Ga4Se3Te [Pm, monoclinic]
functional: HSE06+D3(BJ)
remark: doubtful: it includes the strain energy of another functional's geometry
energy of mixing from GaSe and GaTe in the R3m structure: 17.56 meV/atom

Ga4SeTe3 [Pm, monoclinic]
functional: HSE06+D3(BJ)
remark: doubtful: it includes the strain energy of another functional's geometry
energy of mixing from GaSe and GaTe in the R3m structure: 16.78 meV/atom

Ga2TeSe [Pm]
functional: HSE06+D3(BJ)
remark: doubtful: it includes the strain energy of another functional's geometry
energy of mixing from GaSe and GaTe in the R3m structure: 15.37 meV/atom